Relaxed structures from a DFT study of Cu on Ga's site at the Ga core of the Lomer edge dislocation in GaAs (F-43m)

They can include metastable forms and reference structures, such as a clean host or a free molecule. Learned potentials proposed many of the starting structures, and made any amorphous part.

The defect in the dipole's cell (As280CuGa279), relaxed in r2SCAN:
560
Lattice="19.9079 -20.1493 -2.0116 19.9108 20.1493 1.9971 0 0 16.0337" pbc="T T T"
Ga 19.945 -18.011 -0.009
As 22.041 -16.583 -0.014
As 18.071 -16.513 -0.008
Ga 20.444 -12.258 -0.011
Ga 24.446 -12.318 -0.017
Ga 16.544 -12.138 -0.005
Ga 12.629 -11.974 -0.001
As 26.52 -10.911 -0.015
As 18.534 -10.757 -0.008
As 22.465 -10.835 -0.014
As 10.614 -10.666 0.001
As 14.635 -10.67 -0.002
Ga 8.626 -6.659 0.006
Ga 12.599 -6.653 0.002
Ga 16.499 -6.556 -0.005
Ga 20.371 -6.481 -0.01
Ga 24.38 -6.479 -0.012
Ga 28.468 -6.39 -0.013
Ga 32.579 -6.386 -0.013
As 10.605 -5.34 0.011
As 6.726 -5.202 0.006
As 14.505 -5.208 -0.001
As 18.359 -5.035 -0.007
As 22.321 -5.033 -0.009
As 26.357 -4.982 -0.012
As 34.689 -4.979 -0.013
As 30.523 -4.86 -0.013
Ga 9.394 -1.167 0.048
Ga 11.838 -1.194 0.012
Ga 5.568 -0.795 -0.016
Ga 15.674 -0.8 -0.003
Ga 1.528 -0.746 -0.004
Ga 19.691 -0.739 -0.007
Ga 23.725 -0.699 -0.009
Ga 37.316 -0.701 -0.015
Ga 27.814 -0.62 -0.01
Ga 33.23 -0.621 -0.013
As 19.545 -19.408 1.996
Ga 22.264 -15.16 1.987
Ga 18.292 -15.098 1.996
As 24.375 -13.796 1.972
As 20.334 -13.683 1.991
As 16.476 -13.516 1.999
Ga 18.532 -9.361 1.996
Ga 22.462 -9.382 1.989
Ga 26.505 -9.415 1.986
Ga 10.614 -9.321 2.005
Ga 14.625 -9.322 2.001
As 8.604 -8.005 2.007
As 12.619 -8.001 2.004
As 16.579 -7.927 1.998
As 20.477 -7.908 1.993
As 24.47 -7.942 1.99
As 28.513 -7.889 1.989
Ga 10.628 -4 2.011
Ga 6.833 -3.829 2.007
Ga 14.39 -3.842 2.002
Ga 18.161 -3.619 1.996
Ga 22.13 -3.599 1.995
Ga 26.218 -3.525 1.992
Ga 34.827 -3.523 1.991
Ga 30.522 -3.365 1.992
As 8.786 -2.482 2.014
As 12.445 -2.485 2.009
As 5.113 -2.178 2.006
As 16.117 -2.199 1.998
As 20.052 -2.146 1.997
As 24.058 -2.119 1.995
As 36.986 -2.12 1.99
As 28.219 -2.024 1.994
As 32.825 -2.024 1.992
Cu 8.24 1.893 1.988
Ga 13.009 1.98 2
Ga 4.063 2.08 1.995
Ga 17.183 2.11 1.998
Ga 21.194 2.149 1.997
Ga 25.127 2.207 1.997
Ga 35.922 2.205 1.99
Ga 28.791 2.683 1.995
Ga 32.258 2.682 1.994
As 10.615 3.04 1.992
As 6.29 3.313 1.97
As 15.009 3.469 1.999
As 19.106 3.589 1.998
As 23.07 3.641 1.998
As 26.769 3.934 1.996
As 34.281 3.934 1.994
As 30.525 4.28 1.995
Ga 8.608 7.676 1.994
Ga 12.645 7.705 1.997
Ga 16.715 7.865 1.998
Ga 20.706 7.905 1.998
Ga 24.598 8.013 1.998
Ga 28.511 8.176 1.998
As 10.618 9.222 1.997
As 14.634 9.263 1.998
As 18.691 9.339 1.999
As 22.614 9.403 1.998
As 26.505 9.478 2
Ga 24.642 13.603 2
Ga 16.762 13.679 1.998
Ga 20.773 13.679 1.999
As 18.819 15.122 1.997
As 22.781 15.122 2.001
As 7.704 0.595 3.925
Ga 19.946 -18.006 3.999
As 22.04 -16.575 3.995
As 18.07 -16.511 4.001
Ga 20.444 -12.258 3.995
Ga 24.45 -12.32 3.979
Ga 16.544 -12.138 4.003
Ga 12.63 -11.973 4.007
As 26.521 -10.909 3.988
As 18.535 -10.756 3.999
As 22.467 -10.837 3.987
As 10.614 -10.665 4.009
As 14.635 -10.67 4.005
Ga 8.627 -6.659 4.009
Ga 12.601 -6.655 4.007
Ga 16.499 -6.556 4.002
Ga 20.372 -6.481 3.997
Ga 24.38 -6.479 3.995
Ga 28.468 -6.39 3.993
Ga 32.579 -6.387 3.994
As 10.608 -5.343 4.007
As 6.726 -5.203 4.007
As 14.506 -5.209 4.004
As 18.36 -5.036 3.999
As 22.322 -5.033 3.998
As 26.357 -4.982 3.996
As 34.689 -4.979 3.995
As 30.522 -4.86 3.995
Ga 9.387 -1.179 4.005
Ga 11.83 -1.196 4.006
Ga 5.59 -0.79 4.027
Ga 15.673 -0.801 4
Ga 1.535 -0.743 4.008
Ga 19.692 -0.739 4.001
Ga 23.725 -0.7 4
Ga 37.319 -0.701 3.994
Ga 27.814 -0.62 3.998
Ga 33.231 -0.62 3.996
As 13.491 0.558 3.986
As 3.663 0.679 4.001
As 17.561 0.702 4
As 21.588 0.747 4.001
As 25.619 0.818 4.001
As 35.426 0.818 3.995
As 29.28 1.344 3.999
As 31.767 1.345 3.999
Ga 10.661 4.579 3.955
Ga 6.441 4.816 3.963
Ga 14.843 4.912 3.999
Ga 18.891 5.012 4.002
Ga 22.853 5.057 4.002
Ga 26.68 5.308 4.001
Ga 34.372 5.307 3.998
Ga 30.526 5.579 4
As 8.603 6.16 3.989
As 12.665 6.207 4.003
As 16.805 6.415 4.004
As 20.819 6.482 4.003
As 24.668 6.635 4.002
As 28.517 6.841 4.002
As 32.536 6.841 4
Ga 10.619 10.729 3.998
Ga 14.644 10.751 4.002
Ga 18.689 10.784 4.003
Ga 22.614 10.798 4.002
Ga 26.513 10.826 4.003
As 16.677 12.22 4.003
As 24.566 12.23 4.003
As 12.628 12.265 4.002
As 20.671 12.254 4.002
Ga 22.989 16.544 4.002
Ga 19.009 16.553 4.002
As 21.084 18.001 4
As 19.548 -19.406 6.004
Ga 22.257 -15.151 5.998
Ga 18.288 -15.094 6.005
As 24.351 -13.758 5.992
As 20.328 -13.678 6.001
As 16.472 -13.513 6.009
Ga 18.532 -9.361 6.003
Ga 22.464 -9.384 5.994
Ga 26.505 -9.415 5.993
Ga 10.614 -9.32 6.013
Ga 14.626 -9.322 6.009
As 8.605 -8.004 6.013
As 12.62 -8.001 6.01
As 16.58 -7.928 6.006
As 20.478 -7.91 5.999
As 24.47 -7.943 5.998
As 28.512 -7.889 5.997
Ga 10.622 -4.001 6.003
Ga 6.844 -3.838 6.011
Ga 14.39 -3.844 6.007
Ga 18.163 -3.622 6.003
Ga 22.131 -3.601 6.003
Ga 26.219 -3.526 6.001
Ga 34.826 -3.524 6
Ga 30.522 -3.366 6
As 8.788 -2.48 6.008
As 12.444 -2.488 6.005
As 5.105 -2.207 6.009
As 16.118 -2.202 6.002
As 20.053 -2.147 6.005
As 24.058 -2.12 6.003
As 36.986 -2.12 5.999
As 28.219 -2.025 6.002
As 32.825 -2.024 6
Ga 8.177 1.831 5.99
Ga 13.043 1.915 6.001
Ga 4.052 2.084 6
Ga 17.18 2.104 6.005
Ga 21.191 2.149 6.005
Ga 25.125 2.207 6.005
Ga 35.922 2.206 5.999
Ga 28.79 2.683 6.004
Ga 32.257 2.683 6.003
As 10.621 3.082 5.995
As 6.247 3.429 6
As 14.996 3.467 6.005
As 19.101 3.588 6.006
As 23.067 3.641 6.007
As 26.768 3.934 6.005
As 34.28 3.934 6.003
As 30.524 4.28 6.004
Ga 8.608 7.68 5.987
Ga 12.643 7.708 6.001
Ga 16.714 7.867 6.007
Ga 20.706 7.906 6.006
Ga 24.598 8.013 6.006
Ga 28.511 8.176 6.006
As 10.618 9.223 6.001
As 14.634 9.264 6.008
As 18.691 9.34 6.007
As 22.614 9.404 6.006
As 26.505 9.479 6.007
Ga 24.643 13.602 6.007
Ga 16.763 13.679 6.007
Ga 20.773 13.679 6.005
As 18.819 15.122 6.006
As 22.782 15.122 6.003
Ga 19.946 -18.005 8.008
As 22.041 -16.571 8.003
As 18.07 -16.51 8.009
Ga 20.439 -12.254 8.005
Ga 24.438 -12.299 7.998
Ga 16.539 -12.134 8.014
Ga 12.627 -11.971 8.016
As 26.517 -10.901 8.001
As 18.53 -10.754 8.009
As 22.457 -10.825 8.001
As 10.613 -10.661 8.019
As 14.63 -10.664 8.017
Ga 8.632 -6.66 8.017
Ga 12.598 -6.654 8.013
Ga 16.5 -6.557 8.01
Ga 20.374 -6.484 8.005
Ga 24.381 -6.481 8.004
Ga 28.468 -6.391 8.003
Ga 32.578 -6.387 8.003
As 10.609 -5.34 8.01
As 6.727 -5.209 8.014
As 14.507 -5.211 8.01
As 18.362 -5.039 8.007
As 22.323 -5.035 8.007
As 26.357 -4.983 8.005
As 34.688 -4.979 8.004
As 30.522 -4.861 8.004
Ga 9.403 -1.229 8.027
Ga 11.839 -1.225 8.018
Ga 5.545 -0.829 8.016
Ga 15.683 -0.816 8.01
Ga 1.535 -0.745 8.014
Ga 19.693 -0.741 8.009
Ga 23.725 -0.7 8.008
Ga 37.319 -0.7 8.003
Ga 27.814 -0.621 8.007
Ga 33.231 -0.621 8.005
As 7.736 0.517 8.026
As 13.492 0.535 8.008
As 3.668 0.69 8.011
As 17.561 0.699 8.009
As 21.587 0.747 8.009
As 25.619 0.818 8.009
As 35.427 0.818 8.003
As 29.28 1.344 8.008
As 31.767 1.345 8.007
Ga 10.626 4.609 7.994
Ga 6.412 4.889 7.998
Ga 14.835 4.908 8.008
Ga 18.886 5.012 8.01
Ga 22.851 5.058 8.011
Ga 26.679 5.309 8.01
Ga 34.37 5.308 8.007
Ga 30.525 5.581 8.009
As 8.589 6.192 8.003
As 12.654 6.205 8.007
As 16.798 6.413 8.011
As 20.816 6.482 8.011
As 24.666 6.637 8.011
As 28.516 6.843 8.011
As 32.533 6.843 8.009
Ga 10.617 10.73 8.006
Ga 14.643 10.751 8.011
Ga 18.688 10.784 8.011
Ga 22.612 10.798 8.01
Ga 26.514 10.826 8.011
As 16.676 12.22 8.011
As 24.565 12.228 8.009
As 12.627 12.265 8.01
As 20.67 12.254 8.009
Ga 22.976 16.528 8.011
Ga 19.007 16.553 8.01
As 21.084 18.001 8.008
As 19.547 -19.405 10.012
Ga 18.287 -15.094 10.013
Ga 22.257 -15.149 10.009
As 24.349 -13.753 10.004
As 20.327 -13.677 10.01
As 16.471 -13.514 10.016
Ga 18.53 -9.36 10.014
Ga 22.461 -9.381 10.01
Ga 26.504 -9.414 10.01
Ga 10.614 -9.317 10.024
Ga 14.619 -9.315 10.022
As 8.606 -7.997 10.027
As 12.613 -7.989 10.025
As 16.577 -7.926 10.016
As 20.476 -7.908 10.012
As 24.469 -7.942 10.01
As 28.512 -7.889 10.008
Ga 10.625 -4.022 10.027
Ga 6.84 -3.853 10.025
Ga 14.396 -3.853 10.017
Ga 18.167 -3.626 10.013
Ga 22.132 -3.602 10.011
Ga 26.219 -3.527 10.009
Ga 34.826 -3.524 10.008
Ga 30.522 -3.366 10.009
As 8.794 -2.514 10.022
As 12.445 -2.506 10.022
As 5.106 -2.217 10.018
As 16.121 -2.208 10.014
As 20.054 -2.148 10.013
As 24.058 -2.121 10.012
As 36.986 -2.12 10.007
As 28.219 -2.025 10.01
As 32.825 -2.025 10.008
Ga 8.189 1.906 10.011
Ga 13.054 1.909 10.015
Ga 4.052 2.091 10.014
Ga 17.181 2.101 10.014
Ga 21.19 2.148 10.013
Ga 25.125 2.207 10.013
Ga 35.922 2.206 10.007
Ga 28.79 2.683 10.012
Ga 32.257 2.682 10.011
As 10.621 3.098 10.012
As 6.239 3.456 10.006
As 14.996 3.469 10.015
As 19.099 3.588 10.014
As 23.067 3.641 10.014
As 26.767 3.934 10.013
As 34.28 3.934 10.011
As 30.524 4.28 10.012
Ga 8.606 7.696 10.011
Ga 12.636 7.705 10.014
Ga 16.711 7.865 10.015
Ga 20.705 7.906 10.015
Ga 24.598 8.015 10.016
Ga 28.51 8.178 10.015
As 10.618 9.229 10.013
As 14.63 9.261 10.014
As 18.689 9.339 10.015
As 22.613 9.405 10.015
As 26.505 9.482 10.017
Ga 24.642 13.598 10.014
Ga 16.762 13.679 10.015
Ga 20.768 13.674 10.015
As 18.819 15.122 10.014
As 22.778 15.113 10.013
Ga 19.945 -18.006 12.017
As 22.039 -16.573 12.011
As 18.069 -16.511 12.016
Ga 20.442 -12.256 12.015
Ga 24.445 -12.312 12.017
Ga 16.541 -12.135 12.021
Ga 12.628 -11.972 12.024
As 26.52 -10.907 12.015
As 18.532 -10.755 12.018
As 22.463 -10.832 12.016
As 10.614 -10.663 12.026
As 14.632 -10.667 12.023
Ga 8.631 -6.657 12.037
Ga 12.595 -6.648 12.037
Ga 16.499 -6.557 12.022
Ga 20.372 -6.482 12.016
Ga 24.38 -6.48 12.014
Ga 28.468 -6.391 12.013
Ga 32.578 -6.387 12.012
As 10.603 -5.33 12.047
As 6.728 -5.204 12.036
As 14.505 -5.209 12.027
As 18.36 -5.037 12.019
As 22.321 -5.034 12.016
As 26.357 -4.983 12.014
As 34.688 -4.979 12.012
As 30.522 -4.861 12.013
Ga 9.405 -1.224 12.02
Ga 11.841 -1.224 12.023
Ga 5.542 -0.826 12.018
Ga 15.683 -0.816 12.019
Ga 1.533 -0.745 12.023
Ga 19.693 -0.741 12.018
Ga 23.725 -0.7 12.016
Ga 37.319 -0.701 12.011
Ga 27.814 -0.621 12.015
Ga 33.23 -0.621 12.013
As 7.734 0.518 11.996
As 13.492 0.536 12.023
As 3.665 0.691 12.018
As 17.56 0.7 12.019
As 21.587 0.747 12.017
As 25.619 0.818 12.017
As 35.426 0.818 12.011
As 29.279 1.344 12.016
As 31.766 1.345 12.015
Ga 10.625 4.611 12.029
Ga 6.408 4.895 12.013
Ga 14.834 4.908 12.022
Ga 18.886 5.012 12.019
Ga 22.851 5.058 12.019
Ga 26.679 5.308 12.017
Ga 34.369 5.308 12.015
Ga 30.524 5.58 12.016
As 8.588 6.194 12.019
As 12.654 6.205 12.02
As 16.797 6.413 12.019
As 20.815 6.482 12.019
As 24.666 6.636 12.018
As 28.515 6.842 12.018
As 32.533 6.842 12.017
Ga 10.616 10.73 12.021
Ga 14.643 10.751 12.018
Ga 18.687 10.783 12.019
Ga 22.614 10.799 12.02
Ga 26.516 10.829 12.022
As 16.676 12.219 12.018
As 24.567 12.232 12.022
As 12.627 12.265 12.019
As 20.669 12.252 12.019
Ga 22.971 16.522 12.018
Ga 19.006 16.551 12.018
As 21.085 18.001 12.016
As 19.541 -19.407 14.019
Ga 22.261 -15.157 14.019
Ga 18.289 -15.096 14.021
As 24.365 -13.783 14.019
As 20.331 -13.681 14.018
As 16.474 -13.515 14.024
Ga 18.532 -9.361 14.022
Ga 22.462 -9.382 14.018
Ga 26.505 -9.415 14.018
Ga 10.613 -9.321 14.032
Ga 14.625 -9.321 14.029
As 8.604 -8.005 14.036
As 12.618 -8.001 14.034
As 16.579 -7.928 14.025
As 20.477 -7.908 14.021
As 24.469 -7.942 14.018
As 28.513 -7.889 14.017
Ga 6.844 -3.83 14.043
Ga 14.389 -3.843 14.029
Ga 18.162 -3.621 14.023
Ga 22.13 -3.6 14.02
Ga 26.218 -3.525 14.018
Ga 34.826 -3.524 14.016
Ga 30.522 -3.366 14.017
As 8.783 -2.456 14.047
As 12.444 -2.482 14.043
As 5.101 -2.205 14.027
As 16.116 -2.201 14.028
As 20.052 -2.147 14.023
As 24.058 -2.12 14.02
As 36.984 -2.12 14.014
As 28.219 -2.024 14.019
As 32.824 -2.024 14.017
Ga 8.171 1.855 14.024
Ga 13.041 1.916 14.029
Ga 4.05 2.087 14.027
Ga 17.179 2.104 14.023
Ga 21.19 2.148 14.022
Ga 25.125 2.207 14.022
Ga 35.921 2.206 14.015
Ga 28.79 2.683 14.02
Ga 32.257 2.682 14.019
As 10.618 3.087 14.03
As 6.24 3.443 14.008
As 14.995 3.468 14.025
As 19.1 3.588 14.023
As 23.067 3.64 14.023
As 26.767 3.934 14.021
As 34.279 3.934 14.018
As 30.524 4.28 14.02
Ga 8.607 7.683 14.037
Ga 12.643 7.709 14.026
Ga 16.714 7.866 14.023
Ga 20.706 7.906 14.023
Ga 24.598 8.014 14.023
Ga 28.511 8.177 14.023
As 10.618 9.225 14.025
As 14.634 9.265 14.021
As 18.691 9.34 14.024
As 22.614 9.404 14.023
As 26.505 9.48 14.024
Ga 24.642 13.601 14.03
Ga 16.761 13.678 14.023
Ga 20.767 13.673 14.024
As 18.817 15.121 14.022
As 22.777 15.114 14.023
Ga 10.62 -3.988 14.059
As 13.493 0.561 16.047
As 3.651 0.681 16.026
As 17.561 0.702 16.028
As 21.587 0.747 16.026
As 25.619 0.818 16.026
As 35.425 0.818 16.019
As 29.279 1.345 16.024
As 31.766 1.345 16.023
Ga 6.426 4.833 16.046
Ga 14.842 4.912 16.032
Ga 18.89 5.012 16.027
Ga 22.853 5.057 16.027
Ga 26.68 5.308 16.026
Ga 34.371 5.307 16.023
Ga 30.526 5.58 16.025
As 8.599 6.163 16.032
As 12.665 6.209 16.024
As 16.804 6.415 16.026
As 20.819 6.482 16.027
As 24.668 6.636 16.026
As 28.517 6.842 16.027
As 32.534 6.842 16.025
Ga 10.618 10.729 16.029
Ga 14.643 10.751 16.028
Ga 18.688 10.784 16.029
Ga 22.612 10.797 16.028
Ga 26.513 10.825 16.03
As 16.677 12.22 16.028
As 24.565 12.228 16.031
As 12.628 12.265 16.028
As 20.67 12.254 16.029
Ga 22.971 16.527 16.026
Ga 19.005 16.551 16.026
As 21.08 18 16.023
As 7.691 0.598 16.071
Ga 10.659 4.584 16.07
